DFT results

At the ωB97M-V//ωB97X-D3(BJ) level, the gas-phase dissociation InCl(NMe2) → In(NMe2) + Cl (remark: not checked against measurements) shows an energy required to break the bond at T = 0 K of 2.47 eV.

At the ωB97M-V//ωB97X-D3(BJ) level, the gas-phase dissociation ClO2⁺ → ClO + O⁺ (remark: not checked against measurements) shows a dissociation energy (T = 0 K) of 5.67 eV.

At the transition-state theory on r2SCAN+rVV10 level, the reaction N-H* + MoF6 → N-MoF5* + HF on AlN(0001) with 0.75 ML NH2 + 0.25 ML NH3 on the surface Al atoms (surface cell area 1.00 nm², p = 10 Pa) (remark: not checked against measurements; other bonds change too; the polar slab has an unscreened field) shows a k_B T² d ln k_des/dT for the gaseous product at 250 °C of 0.57 eV, a log10 of the pre-exponential of the product desorption step in s⁻¹ at 250 °C of 15.0 and a log10 of the desorption rate constant of the gaseous product in s⁻¹ at 250 °C of 9.6.

At the transition-state theory on rev-vdW-DF2//r2SCAN+rVV10 level, the reaction [C5H14NSi]* + GaCl3 → Cl* + [C5H14NSi]GaCl2* at a full inhibitor layer of (dimethylamino)trimethylsilane (bound by SiMe3(NMe2) → SiC5H14N* + ½ H2; 2.0 per nm²) on bare Mo(110) (1.54 nm² cell, gas at 10 Pa) (remark: not checked against measurements; an upper limit; other bonds change too; with estimated vibrations) shows a log10(net TOF / s⁻¹) at 150 °C, without competing reactions of 4.3, a log10(net TOF / s⁻¹) at 250 °C, without competing reactions of 4.2 and a log10(net TOF / s⁻¹) at 350 °C, without competing reactions of 4.2.

According to r2SCAN, Mo-for-Pd substitution in amorphous Pd80Si20 (site average) (remark: not checked against measurements; a learned potential made the glass; only 1 site gave a value; sites were chosen for an easy hop of the host's atom) has a binding energy of the solute–V_Pd pair at neighbouring sites (positive = bound) of -0.21 eV.

At the RPBE//rev-vdW-DF2 level, an adlayer of Al(CH3) on Ru(10-11) (0.93 nm² cell) (remark: not checked against measurements; at best metastable in rev-vdW-DF2; a forced packing, past saturation) shows an average formation energy per adsorbate at a coverage of 11.9 nm⁻², relative to bulk Al and gas-phase CH4 and H2 of 0.11 eV and an average formation energy per adsorbate at a coverage of 13.0 nm⁻², relative to bulk Al and gas-phase CH4 and H2 of 0.39 eV.

At the r2SCAN+rVV10 level, the etch step *NH + HBr(g) → Br (on 1 Ga) + *NH-H (HBr splitting its H-Br bond) on GaN(10-10) with all outermost Ga and N atoms singly capped by F and H respectively (simulation box with 0.99 nm² in-plane area) shows an outward dipole moment of the cell with the products adsorbed, relative to the unreacted surface of -0.05 e Å.

At the r2SCAN-D4//PBE0-D3(BJ) level, the gas-phase reaction Bi(NEtMe)3 → Bi(NHMe)(NEtMe)2 + C2H4 (remark: not checked against measurements) shows a ΔH^‡(298 K), single step of 232.0 kJ/mol.

At the CCSD(T)//ωB97X-D3(BJ) level, dissociative electron attachment to gas-phase SiCl2Br yielding Cl⁻ and SiClBr (remark: not checked against measurements) shows a thermochemical threshold E_th(0 K) of -0.73 eV.

At the LC-ωPBE-D3(BJ)/SMD//B3LYP-D4 with no outer waters level, the aqueous conversion of [Ni(C2F3O2)(H2O)5]⁺ (octahedral, triplet, ligand bound by 1 carboxyl O) to [Ni(C2F3O2)(H2O)4]⁺ (octahedral, triplet, ligand bound by 2 carboxyl O) (balanced by liquid water; ligand, in any protonation state: trifluoroacetate) (remark: not checked against measurements) shows a change in standard Gibbs free energy at 25 °C of 17.2 kJ/mol.

According to rev-vdW-DF2, the decomposition of surface-bound CH3CHCH2 to surface-bound CH3CCH2 and hydrogen adatom on Co(0001) (remark: this method missed its lab check) has a forward activation barrier from the adsorbed reactant of 0.52 eV and a TS energy vs. gas-phase reactant of -0.63 eV.

At the HSE06 level, a Ga DB (As_2O back-bonded) near Al2O3/In0.5Ga0.5As(001) with cation termination (0.5 Å into the In0.5Ga0.5As from interface 2, the lower cation-terminated (001) face of In0.5Ga0.5As against Al2O3, total charge +1, reaction: Ga-H + H in a bond of the channel → bare Ga + H2) (remark: one path at one site in one model; the bonds that change differ from those named; not checked against measurements) shows an activation energy of the forward reaction of 0.85 eV, an activation energy for the reverse reaction, E_a,r of 0.98 eV and a reaction energy of -0.13 eV.

At the HSE06 level, Mn on Zn's site in wurtzite ZnO [P63mc] (remark: less sure for a partly filled d or f shell; the host's gap may be too narrow; this method missed its lab check) shows an E(+/0) - E_VBM of 1.11 eV and an E_CBM - E(+/0) of 1.43 eV.

According to LAK ΔSCF on r2SCAN geometries, a metal with a share of the trapped electrons at interstitial H (charge -1; with two electrons trapped on metals) in amorphous InGaZnO4 of low density (4.75 g/cm³) (remark: not checked against measurements; a learned potential made the glass; some sites may ionize in a larger cell; some sites include a lasting rearrangement of the glass; most sites are probably less stable than at charge +1) has a 1-sigma scatter of the In 3d core-electron binding energy shift (ΔCEBE) across 32 sites where the atom concerned is indium of 0.32 eV.

At the PBEsol + Boltzmann transport level, F/NiAl(111) (CsCl type, Al termination, 1 adatom/cell) (surface unit cell of area 128 Å²) (remark: the same calculation in r2SCAN missed its lab check on pure metals) shows a degree of diffuse electron scattering, 1 - p (0 when purely specular) of 0.726, a thickness-normalised excess resistivity Δρ·d for one surface of a thick film of 11.37 μΩ cm nm, a σ_diff per defect of -5.0 Å² and a defect-induced increase in the resistivity-thickness product, scaled to a defect density of 1 nm⁻² of -0.77 μΩ cm nm.

At the harmonic transition-state theory on rev-vdW-DF2 level, Al(N(CH3)2)F(ads) → Al(N(CH3)2)(ads) + F(ads) on γ-TiAl(110) (Al termination) (remark: this method missed its lab check on barriers) shows a log10(k_f/s⁻¹) at 200 °C of 2.5, a log10(k_f/s⁻¹) at 300 °C of 4.3, a log10(k_f/s⁻¹) at 400 °C of 5.5 and a lg(k_rev/s⁻¹) at 300 °C, site-normalised, unit coverages of 11.2.

At the r2SCAN+rVV10 level, the etch step *AgBr + *Br → AgBr2(g) (the Ag is an adatom, and takes Br from the terrace) on Ag(111) at a terrace loading of 3.5 Br/nm² (periodic surface cell, 1.15 nm² in area) (remark: not checked against measurements; the open-shell product is less sure) shows a product desorption energy of 3.67 eV and an E_des of the product from its lowest-energy adsorbed state found of 3.93 eV.

According to r2SCAN+rVV10, Zn adatom on a free-standing GaSe monolayer containing a single top-layer Se vacancy (remark: not checked against measurements; a lower state that displaces an atom of the sheet isn't counted) has a barrier to cross the sheet from its most stable binding site of 2.20 eV.

According to HSE06, tetragonal (P42/nmc) ZrO2 with Ge on 3.12% of the cation sites and Ti on 3.12% of the cation sites (stress-free, one quasi-random Zr30GeTiO64 cell) (remark: not checked against measurements) has a calculated band gap (counting any defect levels) of 5.18 eV.

According to rev-vdW-DF2, the reaction AlCl2F* → AlCl2* + F* on Al-terminated Al3Ti(110) (remark: this method missed its lab check) has a forward activation barrier from the adsorbed reactant of 0.60 eV and a TS energy vs. gas-phase reactant of -1.53 eV.

According to HSE06+D3(BJ)//r2SCAN+rVV10, a cluster of 4 Pt atoms on the bare monoclinic HfO2(-111) surface (unreacted on the surface) (remark: the same calculation in r2SCAN+rVV10 missed its lab check) has an energy of the heaped or upright form less the flat-lying form of -0.71 eV.

At the optB88-vdW//rev-vdW-DF2 level, atomic Cl adsorbed on Rh(111) precovered with 15.9 Si per nm² (1.01 nm² cell) (remark: the same calculation in rev-vdW-DF2 missed its lab check on clean surfaces) shows an adsorption energy E_ads (negative = bound) of -2.79 eV and a shift in adsorption energy vs. the clean surface (positive if weaker) of 0.72 eV.

According to optB88-vdW//rev-vdW-DF2, the reaction Al(CH3CH(CH2)CH3)I2* → AlI2* + CH3CH(CH2)CH3* on Al-terminated θ-CuAl2(001) (remark: this method puts whole depositions too far uphill) has a reaction energy with each species adsorbed separately of 0.15 eV.

At the r2SCAN level, an O atom (neighbours Ga at 1.90 Å (which has 4 O), Ga at 1.93 Å (4 O), Ga at 1.98 Å (4 O); 3.88 Å from the defect) at an O vacancy (charge +2; the missing O was bonded to 3 Ga; nearest metals Ga at 2.0 Å, Ga at 2.1 Å, Ga at 2.5 Å, In at 3.0 Å and Ga at 3.3 Å) in amorphous In-Ga oxide (In:Ga = 1:5) (remark: not checked against measurements; a learned potential made the glass; without the cell's charged background, about 0.2 eV higher per unit of positive charge; with the core hole its sign may differ) shows an initial-state ΔBE(O 1s) vs. the O mean in the defect-free film of 0.87 eV and an initial-state oxygen 1s core-electron binding energy minus that of the same atom without the defect of 0.76 eV.